exchange reaction SnCl<sub>4</sub>(g) + SiH(CH<sub>3</sub>)<sub>3</sub>(g) → SnHCl<sub>3</sub>(g) + SiCl(CH<sub>3</sub>)<sub>3</sub>(g) | ωB97X-D3(BJ) | Sn–Cl bond distance (reacting bond, first reactant): 2.28 angstrom | Mayer's bond order for the reacting tin-chlorine bond in the first-listed reactant: 1.04 | q<sub>Hirshfeld</sub>(Sn) in the first reactant: 0.56 e | Si–H interatomic distance for the bond undergoing reaction in the second reactant: 1.49 angstrom | second-reactant Mayer bond order for the Si–H bond that undergoes reaction: 0.94 | silicon partial charge in reactant 2 (Hirshfeld scheme): 0.36 e
the gas-phase ligand exchange Sn(CH3)Cl3 + Al(CH3)3 → Sn(CH3)2Cl2 + Al(CH3)2Cl | ωB97X-D3(BJ) | Sn–Cl bond distance (reacting bond, first reactant): 2.30 angstrom | Mayer's bond order for the reacting tin-chlorine bond in the first-listed reactant: 1.00 | q<sub>Hirshfeld</sub>(Sn) in the first reactant: 0.56 e | Al–C interatomic distance for the bond undergoing reaction in the second reactant: 1.96 angstrom | second-reactant Mayer bond order for the Al–C bond that undergoes reaction: 1.05 | aluminum partial charge in reactant 2 (Hirshfeld scheme): 0.59 e
saddle point for the gas-phase Sn(CH<sub>3</sub>O)<sub>3</sub>Cl + CH<sub>3</sub>OH → Sn(CH<sub>3</sub>O)<sub>4</sub> + HCl protonolysis reaction, singlet path | ωB97X-D3(BJ) | bond-breaking Sn···Cl distance: 3.11 angstrom | Sn–Cl Mayer BO (bond being broken): 0.25 | bond-breaking H···O distance: 1.35 angstrom | H–O Mayer BO (bond being broken): 0.26 | interatomic distance R(Sn-O) of the incipient bond: 2.00 angstrom | Sn–O Mayer bond order (forming bond): 0.69